{"compound": "Ti2N2S", "space_group": "P63/mmc", "method": "r2SCAN", "elastic constant (C11) [GPa]": 283, "elastic constant (C12) [GPa]": 161, "elastic constant (C13) [GPa]": 117, "elastic constant (C33) [GPa]": 287, "elastic constant (C44) [GPa]": 73.5}
{"compound": "hafnium gold silicide HfAuSi", "space_group": "Pnma", "method": "r2SCAN", "reflectance (450 nm) [%]": 47, "reflectance (550 nm) [%]": 50, "reflectance (633 nm) [%]": 51, "reflectance (650 nm) [%]": 51}